BaAl2Se2Te2 [Cccm], +1% uniaxial strain along [100]
functional: r2SCAN
static permittivity: 9.5

tetragonal ZnInGaSe₄ [I-4]
functional: r2SCAN
static permittivity: 10.2